DFT (r2SCAN) run on Er3CuGa3 [C2/m], (20-1) surface finished: surface energy = 0.99 J m-2
DFT (r2SCAN) run on cubic Co4 Ga4 Ho3 [I-43m, #217], (321) surface plane, spin-paired calculation finished: surface energy = 1.68 J m-2
DFT (r2SCAN) run on V2CrRe [Fm-3m], (100) surface finished: surface energy = 3.17 J m-2
DFT (r2SCAN) run on triclinic Nb1 O5 W1 [P-1, #2], (100) surface plane finished: surface energy = 0.79 J m-2
DFT (r2SCAN) run on cubic SrZrO3 [Pm-3m, #221], (110) surface plane (remark: may be polar) finished: surface energy = 3.63 J m-2
DFT (r2SCAN) run on tetragonal Er1 Ir1 P1 [I4_1md, #109], (110) surface plane finished: surface energy = 1.47 J m-2
DFT (r2SCAN) run on orthorhombic B4 Ta3 [Immm, #71], (010) surface plane finished: surface energy = 3.74 J m-2
DFT (r2SCAN) run on La3Zn4Ga4 [Immm], (001) surface finished: surface energy = 1.09 J m-2